Computed values

- Ca2YPt9 [R-3m]: r2SCAN Ca 3d contribution to N(EF) in states per eV per Ca atom 0.14, Y 4d contribution to N(EF) in states per eV per Y atom 0.38, Pt 5d contribution to N(EF) in states per eV per Pt atom 0.54